Simulation summary

When H_i in a-In-Zn-O (In:Zn = 1:3) (structure 4, 153 atoms per cell, E_F = E_C, μ = ½E(H2)) is calculated with hybrid DFT (HSE06) (remark: a learned potential made the glass; the activation energy is too high, to judge by measurements), the lowest formation energy plus long-range migration barrier (charge +1) is 0.14 eV. We ran DD-PBE0 on interstitial hydrogen in amorphous indium gallium zinc oxide (In:Ga:Zn = 10:1:1) (structure 1, 177 atoms per cell, E_F = E_C, μ = ½E(H2)) (remark: a learned potential made the glass; the activation energy is too high, to judge by measurements) and found that its lowest formation energy plus long-range migration barrier (charge +1) is 0.11 eV. When H_i in a-In-Ga-O (In:Ga = 3:1) (structure 1, 180 atoms per cell, E_F = E_C, μ = ½E(H2)) is calculated with HSE06 (relaxed in HSE06) (remark: a learned potential made the glass; the activation energy is too high, to judge by measurements), the lowest formation energy plus long-range migration barrier (charge +1) is -0.08 eV. We ran HISS on H_i in a-In-Sn-O (In:Sn = 9:1) (structure 4, 153 atoms per cell, E_F = E_C, μ = ½E(H2)) (remark: a learned potential made the glass; the activation energy is too high, to judge by measurements on In-Ga-Zn oxides) and found that its lowest formation energy plus long-range migration barrier (charge +1) is 0.08 eV. When interstitial H in amorphous In-Ga-Sn-Zn oxide (In:Ga:Sn:Zn = 2:1:1:2) (145-atom sample no. 4, Fermi level at the conduction band minimum, against ½H2) is calculated with hybrid DFT (HSE06) (remark: a learned potential made the glass; the activation energy is too high, to judge by measurements on In-Ga-Zn oxides), the lowest formation energy plus long-range migration barrier (charge +1) is 0.05 eV. When interstitial H in amorphous In-W oxide (In:W = 5:1) (165-atom sample no. 4, Fermi level at the conduction band minimum, against ½H2) is calculated with DFT (r2SCAN) (remark: a learned potential made the glass; the activation energy is too high, to judge by measurements on In-Ga-Zn oxides), the lowest formation energy plus long-range migration barrier (charge +1) is 0.20 eV. We ran HSE06 (relaxed in HSE06) on interstitial H in amorphous In-Mg oxide (In:Mg = 5:1) (145-atom sample no. 4, Fermi level at the conduction band minimum, against ½H2) (remark: a learned potential made the glass; the activation energy is too high, to judge by measurements on In-Ga-Zn oxides) and found that its lowest formation energy plus long-range migration barrier (charge +1) is -0.04 eV. When H at an interstitial site in a-SnO2 (structure 1, 156 atoms per cell, E_F = E_C, μ = ½E(H2)) is calculated with hybrid DFT (HSE06) (remark: a learned potential made the glass; the activation energy is too high, to judge by measurements on In-Ga-Zn oxides), the lowest formation energy plus long-range migration barrier (charge +1) is -0.46 eV.